r2SCAN+rVV10 run on non-centrosymmetric orthorhombic HfO2 (Pca2_1) with a cation-site Al fraction of 12.5%, a compensating O-site vacancy fraction of 3.12% and dopant clustering on adjacent sites, Hf28Al4O62 periodic cell, no epitaxial constraint, relaxed lattice finished: mean Born dynamical charge of Al = 3.22 e, mean Born dynamical charge of Hf = 5.12 e, mean Born dynamical charge of O = -2.52 e